{"compound": "In2AlP2Sb", "space_group": "I-4m2", "method": "PET-OMAD-S (machine-learned potential)", "remark": "without LO-TO splitting", "ω_max(Γ) [1/cm]": 382}